Calculations on Ba₃Ir₂O₉ (space group P6₃/mmc, hexagonal) with r²SCAN yield a D_calc of 7.65 g/cm³ and a crystal binding energy relative to isolated atoms of 5.19 eV/atom.

With r²SCAN, we obtain for Heusler Rh₂MnGe a D_calc of 10.02 g/cm³ and a DOS(EF) of 0.27 per eV per atom.

With r²SCAN+rVV10, we obtain for Li₃Y₄MgSn₄Bi₄ (space group P4̄2m, tetragonal) a D_calc of 6.99 g/cm³, an energy relative to the most stable decomposition products of 58 meV atom⁻¹, a crystal binding energy relative to isolated atoms of 3.71 eV/atom and a DOS(EF) of 0.45 per eV per atom.

Calculations on LuAu₃Ga₂O₆ (space group P6₃/mcm, hexagonal) with r²SCAN yield a D_calc of 10.57 g/cm³, an energy relative to the most stable decomposition products of 72 meV atom⁻¹ and a crystal binding energy relative to isolated atoms of 4.76 eV/atom.

With PBEsol, we obtain for YGaAl (space group P6₃/mmc, hexagonal) a D_calc of 5.14 g/cm³, an energy relative to the most stable decomposition products of 5 meV atom⁻¹ and a DOS(EF) of 0.35 per eV per atom.

Calculations on Cu₃AsO₃ (space group I4̄3d, cubic) with r²SCAN+U yield a D_calc of 5.13 g/cm³ and an energy relative to the most stable decomposition products of 89 meV atom⁻¹.

With r²SCAN, we obtain for tetragonal Pt₃Al (space group P4/mbm, tetragonal) a D_calc of 17.25 g/cm³, an energy relative to the most stable decomposition products of -37 meV atom⁻¹, a crystal binding energy relative to isolated atoms of 5.88 eV/atom and a DOS(EF) of 0.51 per eV per atom. Measurements on Pt3Al (phase not stated) find a density of 17.453 g/cm³ (X-ray).

With r²SCAN, we obtain for Hf4Si3AsTe4 (space group P21/m) a D_calc of 8.17 g/cm³, an energy relative to the most stable decomposition products of 16 meV atom⁻¹, a crystal binding energy relative to isolated atoms of 5.11 eV/atom and a DOS(EF) of 0.17 per eV per atom.

With r²SCAN, we obtain for Co₂Ni₆Zn (space group Immm, orthorhombic) a D_calc of 9.15 g/cm³, an energy relative to the most stable decomposition products of 49 meV atom⁻¹, a crystal binding energy relative to isolated atoms of 4.31 eV/atom and a DOS(EF) of 0.77 per eV per atom.

Calculations on CuAlS₂ (space group P4̄m2, tetragonal) with r²SCAN yield a D_calc of 3.50 g/cm³ and an energy relative to the most stable decomposition products of 13 meV atom⁻¹. Experimentally, CuAlS2 (chalcopyrite, I-42d) has a density of 3.47 g/cm³.

Calculations on YZr₅N₆ (space group C2/m, monoclinic) with r²SCAN yield a D_calc of 7.02 g/cm³, an energy relative to the most stable decomposition products of 22 meV atom⁻¹, a crystal binding energy relative to isolated atoms of 7.04 eV/atom and a DOS(EF) of 0.31 per eV per atom.

Calculations on Li4FeIr2O8 (space group I4/mmm) with r²SCAN yield a D_calc of 7.24 g/cm³ and a crystal binding energy relative to isolated atoms of 4.50 eV/atom.

With r²SCAN+rVV10, we obtain for Ti₂Nb (space group P3̄m1, trigonal) a D_calc of 6.00 g/cm³, an energy relative to the most stable decomposition products of 70 meV atom⁻¹, a crystal binding energy relative to isolated atoms of 5.47 eV/atom and a DOS(EF) of 1.51 per eV per atom.

Calculations on CsScHf₇O₁₆ (space group P1, triclinic) with r²SCAN0 yield a D_calc of 7.48 g/cm³ and an energy relative to the most stable decomposition products of 38 meV atom⁻¹.

Calculations on Ho₂NiB₁₀ (space group Pbam, orthorhombic) with r²SCAN yield a D_calc of 6.56 g/cm³, an energy relative to the most stable decomposition products of -12 meV atom⁻¹ and a DOS(EF) of 0.15 per eV per atom.

With r²SCAN+rVV10, we obtain for InS (space group P6₃/mmc, hexagonal) a D_calc of 4.61 g/cm³, an energy relative to the most stable decomposition products of 13 meV atom⁻¹ and a crystal binding energy relative to isolated atoms of 3.55 eV/atom. In the lab, InS (orthorhombic, Pnnm) shows a density of 5.2 g/cm³ (298 K).

Calculations on WSiP3 (space group R3m) with rev-vdW-DF2 yield a D_calc of 5.64 g/cm³ and an energy relative to the most stable decomposition products of 15 meV atom⁻¹.

Calculations on BaBi₃O₄SeBr (space group P4/nmm, tetragonal) with r²SCAN yield a D_calc of 7.87 g/cm³, an energy relative to the most stable decomposition products of 44 meV atom⁻¹ and a crystal binding energy relative to isolated atoms of 3.94 eV/atom.

Calculations on CaLa(O2)2F (space group Pnma) with r²SCAN yield a D_calc of 4.72 g/cm³, an energy relative to the most stable decomposition products of 115 meV atom⁻¹ and a crystal binding energy relative to isolated atoms of 5.22 eV/atom.

Calculations on Ca₂Sb₂Te₂S₃ (space group P3̄m1, trigonal) with r²SCAN+rVV10 yield a D_calc of 4.61 g/cm³, an energy relative to the most stable decomposition products of 36 meV atom⁻¹ and a crystal binding energy relative to isolated atoms of 3.87 eV/atom.

Calculations on CuBe₄CoO₆ (space group R3m, rhombohedral) with r²SCAN+U yield a D_calc of 4.51 g/cm³ and an energy relative to the most stable decomposition products of 15 meV atom⁻¹.

With r²SCAN, we obtain for RuOs3Si4 (space group R3) a D_calc of 12.18 g/cm³ and an energy relative to the most stable decomposition products of -4 meV atom⁻¹.

Calculations on La₂Ge₃Te₅Se₃S₂ (space group Pmn2₁, orthorhombic) with vdW-DF3-opt2 yield a D_calc of 5.91 g/cm³, an energy relative to the most stable decomposition products of 46 meV atom⁻¹ and a DOS(EF) of 0.15 per eV per atom.

Calculations on Ti₃Cr₂Ge₃ (space group P6₃/mcm, hexagonal) with r²SCAN yield a D_calc of 6.40 g/cm³, an energy relative to the most stable decomposition products of 30 meV atom⁻¹, a crystal binding energy relative to isolated atoms of 4.56 eV/atom and a DOS(EF) of 0.87 per eV per atom.